With optB86b-vdW, we obtain for parallel bilayer GaSe-type AlTe, AbbA BccB to AbbA CaaC sliding pathway (bottom-up stacking notation, uppercase anions) (remark: the same calculation in r2SCAN+rVV10 missed its lab check; sensitive to the choice of valence shells) a width of a shear domain wall (Frenkel-Kontorova model) of 3.95 nm. Calculations on Sn_i diffusion in dipalladium silicide (space group P-62m, no. 189) with DFT-r2SCAN yield a Bader charge of Sn (in the lowest state) of 0.72 e, a magnetic moment of Sn (in the lowest state) of 0 μB, a relaxation volume (in the lowest state) of 24.8 Å³, a shortest Sn-Pd distance (in the lowest state) of 2.54 Å and a shortest Sn-Si distance (in the lowest state) of 2.92 Å. With PBEsol on HSE06 geometries, we obtain for Fe on Y's site in cubic Y2O3 (space group Ia-3) (charge +2, spin 3/2, on the Y site with 6 O at a mean 2.28 Å, about S6 symmetry, nucleus: Y with 6 O at 2.21 to 2.42 Å, 3.47 Å from the atom with the most spin, mean of 6 alike) a net spin on the atom (in its Voronoi cell) of 0.006 electrons. With r2SCAN molecular dynamics, we obtain for one impact of a neutral 25 eV Ar atom on trimethylsilylated α-cristobalite SiO2(101) (2.4 OSiMe3/nm², 2.4 OH/nm²) (θ = 0°, aim point 0.1 Å from the topmost Si atom, impact parameters 0.87 Å to H at 2.2 Å above the top and 1.28 Å to C at 1.2 Å above the top, T = 0 K) (remark: the total energy wasn't well conserved; one trajectory, not a mean) a greatest recoil energy of any of the slab's Si atoms of 3.72 eV, a greatest recoil energy of any of the slab's O atoms of 2.42 eV, a greatest recoil energy of any of the slab's H atoms of 1.51 eV and a greatest recoil energy of any of the slab's C atoms of 4.50 eV. With rev-vdW-DF2, we obtain for *Ru(C2H5)Cl(CO)3 + *H → *RuCl(CO)3 + *C2H6 on the mixed Al/Ru-terminated RuAl(110) surface a Ru-C distance in the transition state (breaking bond) of 3.79 Å, a C-H distance in the transition state (forming bond) of 3.01 Å, a magnitude of the transition state's imaginary frequency (rigid slab) of 95 cm-1, a net Bader charge on the adsorbate in the transition state of -2.77 e and a zero-point correction to the forward barrier of -0.11 eV. With r2SCAN molecular dynamics, we obtain for the recoil ejection of HfCl from the surface of hydroxylated monoclinic HfO2(001), with 7.6 bridging OH per nm², then modified (OH replaced by Cl: 5.7 per nm²) (Hf at z_top − 2.52 Å (z_top = highest atom), HfCl kicked as one unit along the outward normal with its shared ligands, bonded to the surface via 4 Hf-O, 1 Hf-Cl and 1 Cl-Hf, A = 1.06 nm², T = 0 K) (remark: not checked against measurements; may be off, as the trajectory didn't conserve energy well) an outward kinetic energy left to the HfCl2O once it has escaped (estimated after a recoil of 13.77 eV) of 0.19 eV. With HSE06 on r2SCAN geometries, we obtain for orthorhombic Pmc2₁ MgZnO2 with In at 1.3×10²¹ cm⁻³ on 6.25% of Mg sites (atomically ordered alloy, neutral dopants on a regular lattice, r2SCAN cell of the dopant-free crystal, SOC off) (remark: not checked against measurements) a shift of the valence band edge on doping (aligned at the host's cores) of -0.045 eV, a spectral weight kept by the valence band edge of 98 %, a share of the valence band edge on In of 0.3 %, a shift of the conduction band edge on doping (aligned at the host's cores) of -0.440 eV, a spectral weight kept by the conduction band edge of 93 % and a share of the conduction band edge on In of 11 %. With r2SCAN with HSE06 band edges, we obtain for Mn in an interstitial position in boron nitride (space group F-43m, no. 216) (atoms exchanged with reservoirs of the pure elements) (remark: a lower state may be missing; not checked against measurements) a formation energy with Fermi level in mid gap of 11.92 eV and a most stable charge with Fermi level in mid gap of 1 e. Calculations on the reaction Ti(cyclo[CCHCHCHCH])(Cp)* → Ti(Cp)* + cyclo[CCHCHCHCH]* on Si/Ti-terminated C54-TiSi2(131) (axes a < b < c) with rev-vdW-DF2 (remark: this method missed its lab check; an adsorbate's ring lies on the surface, and has nearly left its metal; the saddle has no imaginary mode on a rigid slab) yield an activation barrier from the adsorbed reactant of 0.58 eV. Calculations on the reaction Co(iPr-dad)2* → Co(CH3CH(CH3)NCHCNCH(CH3)CH3)(iPr-dad)* + H* on Si-terminated CoSi2(111) precovered with 6.1 H per nm² (1.49 nm² cell, iPr-dad: 1,4-diisopropyl-1,4-diazabutadiene) with RPBE//rev-vdW-DF2 yield an energy of the transition state less that on the clean surface, both relative to the gas of 0.44 eV. With rev-vdW-DF2, we obtain for Rh(EtCp)(CO)2 adsorbed on Rh(111) precovered with 7.6 CO per nm² (A = 1.57 nm²) (remark: this method missed its lab check on clean surfaces) an adsorption energy (negative if bound) of -2.94 eV. Calculations on W on Si's site near the interface of SiO2 on Si(001) (model 3) (within a-SiO2, 1.4 Å beyond interface 2, first shell of 4 O) with HISS (remark: one site in one model; shallow levels aren't counted) yield a stable charge with the Fermi level at the VBM of Si of 1 e and a stable charge with the Fermi level at the CBM of Si of 0.00 e. With DFT-r2SCAN, we obtain for phosphorus-doped SnO2 (P42/mnm) with [P_Sn] = 5.7×10²⁰ cm⁻³ (2.08% of that sublattice) (periodically repeated neutral dopants, lattice constants fixed at the undoped r2SCAN values) (remark: not checked against measurements) a mean linear lattice strain if the cell were freed of -0.159 %, a lattice strain along c if the cell were freed of -0.220 %, a lattice strain perpendicular to c if the cell were freed of -0.129 %, a linear lattice strain per dopant density of -2.77 Å³ and a calculated change in the band gap from the dopants' lattice strain alone of 0.058 eV. Calculations on the reaction HCl(g) → Cl(surface) + 1/2 H2(g) on Cl-adsorbed Ru(10-10) (θ = 8.7 Cl/nm², initially adsorbate-free surface) (cell area 0.92 nm²) with r2SCAN+rVV10 (remark: this method missed its lab check; r2SCAN+rVV10's magnetism here may be an artefact) yield a mean reaction energy (from zero up to this coverage) of -1.64 eV. Calculations on initially bare Ge(100), with buckled dimers (p(2×2)), after adsorbing 6.3 HCl per nm² (1.28 nm² cell) with r2SCAN+rVV10 (remark: a rebuilt layer, which a real surface needn't reach) yield a mean Bader charge before the modification (surface Ge bonded to 1 H of the added atoms) of -0.06 e, a mean Bader charge after the modification (surface Ge bonded to 1 H of the added atoms) of 0.32 e, a mean length of the intact back bonds to Ge before the modification (surface Ge bonded to 1 H of the added atoms) of 2.501 Å and a mean length of the intact back bonds to Ge after the modification (surface Ge bonded to 1 H of the added atoms) of 2.438 Å. With LAK ΔSCF on r2SCAN geometries, we obtain for a Ga atom (with a share of the trapped electrons; neighbours O at 1.88, 2.01, 2.04 and 2.34 Å; nearest metal Ga at 2.64 Å; 1.67 Å from the defect) at an O vacancy (charge 0; the missing O was bonded to 3 Ga; nearest metals Ga at 1.7 Å, Ga at 1.7 Å, Ga at 2.1 Å, Ga at 3.1 Å and Ga at 3.2 Å) in amorphous Ga2O3 (remark: not checked against measurements; a learned potential made the glass) a core-level Ga 2p binding-energy shift (relative to its element's mean in the defect-free film) of -0.77 eV. With DFT-r2SCAN, we obtain for a Zn atom (bonded to 5 O; 3.85 Å from the defect) at an O vacancy holding two H (charge 0; as two H on metals; the missing O was bonded to 4 In; nearest metals In at 1.9 Å, In at 2.1 Å, In at 2.4 Å, In at 2.6 Å and In at 3.4 Å) in amorphous In-Zn oxide (In:Zn = 2:1) (remark: such values missed their lab check; a learned potential made the glass; the sign means little, as η is near 1) a quadrupole coupling C_Q of ⁶⁷Zn of 18.0 MHz and a field-gradient asymmetry η of 1. With DFT-r2SCAN, we obtain for carborundum (space group P63mc, no. 186) (6H, uniaxial tensile stress along [2-1-10]) a volume change (at 30% tensile strain) of 16.6 %, a volume change (at 32.5% tensile strain) of 17.1 %, a volume change (at 35% tensile strain) of 17.6 % and a volume change (at 37.5% tensile strain) of 18.2 %. With r2SCAN+rVV10, we obtain for the band of the symmetric B-F stretch of F bonded to B (one mode per cell) at the reacting site before the step F* + BF2* → BF3 (earlier: BF3 dissociates at its bond to F) on bare Ir(111) surface (simulation cell of 1.0 nm²) (remark: not checked against measurements) an infrared intensity (per cell, field normal to the surface) of 170 km/mol. With r2SCAN+rVV10, we obtain for the reaction Si-OH + CH3OH → Si-OCH3 + H2O of one molecule with one Si-OH bond in amorphous SiO2 with one OH group to six Si (modelled as Si36O75H6) (at one 1.61 Å bond picked as typical, with the attacked Si bonded to 4 O, and the leaving O to 1 H and 1 Si at an angle of 122° to the bond) (remark: the glass is a bond-switching model) a calculated gap of the cell at Γ (before the molecule comes) of 6.03 eV, a calculated gap of the cell at Γ (with the molecule beside it, before it reacts) of 4.99 eV and a calculated gap of the cell at Γ (in the product) of 5.50 eV. With ωB97M-V/SMD//B3LYP-D4, we obtain for the O–O-preserving pathway for Sn–N cleavage by H2O2(aq) in a Sn(OH)3-NHSn(OH)3 cluster representing the oxidized surface of tin nitride (3 additional explicit water molecules, 1 M etchant, pathway in which the metal first binds the incoming group) (remark: this method missed its lab check; includes the metal's uptake of water; the metal may hold too few waters; forms with a further bridge, which can be much lower, were left out) an electronic energy of the first transition state relative to the separated reactants (Sn-O forms and H transfer) of -165.8 kJ/mol, an electronic energy of the second transition state relative to the separated reactants (Sn-N breaks and H transfer) of -114.9 kJ/mol and an electronic energy of the product complex relative to the separated reactants of -193.7 kJ/mol. With harmonic transition-state theory on RPBE//rev-vdW-DF2, we obtain for the reaction NH3* + I* → NH2* + HI* on Al-terminated Ni2Al3(10-11) (remark: the path's real top is probably higher; only an estimate, as no saddle converged) a log10 of the forward rate constant in s⁻¹ (200 °C, per site at unit coverages) of -6.0, a log10 of the forward rate constant in s⁻¹ (300 °C, per site at unit coverages) of -2.6, a log10 of the forward rate constant in s⁻¹ (400 °C, per site at unit coverages) of -0.1 and a log10 of the backward rate constant in s⁻¹ (300 °C, per site at unit coverages) of 8.2. With rev-vdW-DF2, we obtain for an ordered monolayer of the sulfonic acid C6H6O3S (R-SO3H → RSO3* + ½ H2, R = phenyl) on pristine Pt(111) (remark: this kind of calculation missed its lab check; at one density or more, includes a rearrangement of the surface) a packing density with the lowest energy per molecule (out of 3.75, 4.28 and 5) of 5.00 molecules/nm². With PBE0-D3(BJ) on r2SCAN+rVV10 geometries, we obtain for the reaction W-O + H2 → W-H + H-O of one molecule with one W-O bond in amorphous WO3 (mean over 3 typical bonds) (remark: the same calculation in r2SCAN+rVV10 missed its lab check on reaction energies; a learned potential made the glass; its cells are open ones, with large voids; the search is unsure in glasses with a metal; reducing the cations instead may be far more favourable; at some sites the attacked bond doesn't fully break) a reaction energy (from the free gas and the empty glass, negative if favourable) of 0.75 eV. With DFT-r2SCAN, we obtain for Ta-site Pt in tantalum mononitride (space group P-6m2, no. 187) (chemical-potential range limited by precipitation of the pure elements or by vacancies forming spontaneously, without other compounds as competing phases) (remark: not checked against measurements) a solution energy (Ta-rich, Pt from bulk Pt) of 4.93 eV and a solution energy (N-rich, Pt from bulk Pt) of 2.28 eV. With HSE06 on r2SCAN geometries, we obtain for a Zn atom (bonded to 5 O at 1.96 to 2.20 Å) in In-Zn-O in the amorphous phase (In:Zn at. ratio 1:1) (melt-quench model no. 5, without defects) (remark: such values missed their lab check; a learned potential made the glass) a quadrupole coupling C_Q of ⁶⁷Zn of -15.7 MHz. With DFT-HSE06, we obtain for an O atom (bonded to 1 Zn at 1.98 Å and 3 Hf at 2.06 to 2.55 Å; 2.1 Å from the defect's centre; 1.8 Å into the amorphous HfO2 from the interface) at an O vacancy (charge 0; 0.1 Å into the amorphous HfO2 from the interface) in a stack of a-HfO2/a-In3GaZn2O8 stack (remark: one small model of the interface) an intrinsic-atomic-orbital (IAO) charge of O (ground state) of -0.88 e. Calculations on the Si self-interstitial in moly disilicide (space group I4/mmm, no. 139) with DFT-PBEsol (remark: the same calculation in r2SCAN missed its lab check on diffusion in compounds; a lower path may exist) yield a migration barrier (along c) of 2.64 eV. With DFT-r2SCAN, we obtain for an O atom (bonded to 2 In and 2 Ga at 1.89 to 2.27 Å) in In-Ga-O in the amorphous phase (In:Ga at. ratio 2:1) (melt-quench model no. 3, without defects) (remark: such values missed their lab check; a learned potential made the glass; the sign means little, as η is near 1) a quadrupole coupling C_Q of ¹⁷O of 3.16 MHz and a field-gradient asymmetry η of 0.93. Calculations on the reaction Li* + F* + Hdmae(g) → Li(dmae)* + HF(g) (dmae = 2-dimethylaminoethoxide) at a top Li atom (originally bonded to 5 F) on (100) facet of LiF (cell area 1.18 nm²) with RPBE//r2SCAN+rVV10 (remark: not checked against measurements) yield a reaction energy of the ligand's uptake of 1.43 eV. With DFT-r2SCAN, we obtain for Pd impurity at the Σ7 (321)[-111] symmetric tilt grain boundary of face-centered cubic Cu (solute at the most compressed Cu site of the GB, 1 atom per 0.96 nm²) (remark: this method missed its lab check) a segregation energy from a substitutional site in bulk Cu (negative if bound) of 0.23 eV. With ωB97M-V/C-PCM//B3LYP-D4, we obtain for Si(SiH3)3-SiH3 + H2O2 + F⁻ in water, oxidation at the Si-Si bond (cluster model of silicon) (nonconcerted oxidation, 3 additional explicit H₂O, 1 M preformed etchant complex) (remark: this method missed its lab check) a Gibbs energy barrier at 25 °C (largest rise from the reactants or any minimum reached first) of 91.5 kJ/mol and a log10 of the Eyring rate per bond in s⁻¹ (25 °C, 1 mol/L of preassociated etchant) of -3.2.